{"formula": "Mo₃TaW₂", "sg": "P4mm", "xc": "DFT-r2SCAN", "ab-plane electron-phonon resistivity at 300 K [μΩ-cm]": 5.075, "ρc (phonon-limited, 300 K) [μΩ-cm]": 5.649, "electron-phonon coupling constant λ": 0.250, "electronic mean free path at T = 300 K [nm]": 18.77}